DFT results

BCl20Cs3Zr7 (space group R-3c), (01-12) face, top layer Cl, then Cl, from the bulk band edges by HSE06 hybrid DFT => ionization potential 4.70 eV
BaSrAg3 (space group Cmcm), (001) surface, ending in BaSrAg3 over BaSrAg3 by r2SCAN meta-GGA => outer atoms move out from slab middle (Ba) -0.15 Å, outer atoms move out from slab middle (Sr) -0.10 Å
Laves phase Fe3GeU2 (space group P6_3/mmc), (10-11) face, top layer 2 Fe, then Ge by r2SCAN meta-GGA => work function 4.15 eV
cristobalite-type AsBO4, beryllium replacing boron, optimal growth conditions for forming the defect by r2SCAN with HSE06 band edges (remark: further charges may be stable) => formation energy with Fermi level at valence band top (charge 0) 2.35 eV, formation energy with Fermi level at valence band top (charge -1) 3.98 eV
C (space group Fd-3m), aluminum–vacancy pair (V_{C}–Al_{C}) by r2SCAN meta-GGA (remark: Al_C–v_C(-3) may not be converged) => transition level above valence band (-2/-3) 3.29 eV
beta-O4SiSr2, oxygen interstitial, optimal growth conditions for forming the defect by r2SCAN with HSE06 band edges (remark: further charges may be stable) => formation energy with Fermi level in mid gap 1.98 eV
Al7FO16Sr6 (space group I-42d), interstitial hydrogen, optimal growth conditions for forming the defect by r2SCAN with HSE06 band edges => formation energy with Fermi level in mid gap 0.47 eV
FeAl2F9 (space group P-3m1), (0001) surface, ending in half a plane of F over Al by r2SCAN+U => moment within spheres of topmost atoms (Fe) 4.02 μB
BCCl2NSr3 (space group Pnma), (201) face, top layer SrCl (out of Sr2CCl), then N, SrB, SrC (out of Sr2CCl) and CCl by r2SCAN meta-GGA => surface energy 0.63 J/m²
O9P3Ru (space group P-1), (01-1) face, top layer O, then P, from the bulk band edges by r2SCAN meta-GGA => ionization potential 7.37 eV
yttrium cobalt carbide YCoC2 (space group Amm2), neutral yttrium vacancy, at the Y-rich extreme by r2SCAN meta-GGA => defect formation energy 4.92 eV
magnesium niobium oxide MgNb2O4 (space group Pbcm), (011) face, top layer half a plane of Nb, then 2 O, from the bulk band edges by r2SCAN meta-GGA => ionization potential 3.45 eV
manganese tin vanadium fluoride MnSnVF6 (space group P-31c), (10-12) face, top layer 2 F, then 2 F and MnV, from the bulk band edges by HSE06 hybrid DFT => ionization potential 4.88 eV
silver zinc indium sulfide Ag2ZnIn2S5 (space group Cm), lithium replacing zinc, optimal growth conditions for forming the defect by r2SCAN with HSE06 band edges => formation energy with Fermi level in mid gap 0.06 eV
WSe2 (space group P63/mmc), Ti migration by the interstitial mechanism, bulk 2H, charge +2, unpaired electrons: 2 by HSE06 hybrid DFT (remark: r2SCAN's barrier changed by -0.13 eV from the smaller supercell to the larger, so it may not be converged in the cell's size) => migration barrier (within the (0 0 1) plane) 0.99 eV
Cd3S2Te (space group Fdd2), (010) face, top layer S, then Cd2Te, from the bulk band edges by r2SCAN+rVV10 => ionization potential 5.94 eV